Computed values

| formula | symmetry | system | method | remark | result |
|---|---|---|---|---|---|
| η-Ti₃N₂ | - | at 4.5 GPa | PET-MAD-S 1.6 (machine-learned potential) | without LO-TO splitting | top zone-centre optical mode 562 cm⁻¹ |
| monoclinic GaAl₃N₂P₂ | Pm, No. 6 | +4.5% strain along [001], no Poisson relaxation | HSE06 hybrid DFT | - | calculated E_g^dir 1.387 eV |
| V6PtZn | Pm-3 | - | MACE-MPA-0 (machine-learned potential) | - | compression modulus 155 GPa |
| Ba4Y3LuO10 | Cm | - | PET-OMat-S (machine-learned potential) | - | average volume per atom 18.9 Å³/atom |
| Sn3S5Te | P31m | - | vdW-DF-C09 | doubtful: it relaxed to a cell whose proportions differ from the given one's by over 8%; without LO-TO splitting | top zone-centre optical mode 309 cm⁻¹ |
| cubic Be₄Te₃O | P4̄3m, No. 215 | - | N12-SX | - | conduction-band effective mass 0.40 m_e |
| rhombohedral Mg₂CdZnSe₄ | R3m, No. 160 | - | HSE06 hybrid DFT | - | calculated band gap 2.29 eV |
| MgOF | C2/m | - | SevenNet-0 (machine-learned potential) | - | lowest ω_opt(Γ) (< 0 if imaginary) 169.3 cm⁻¹ |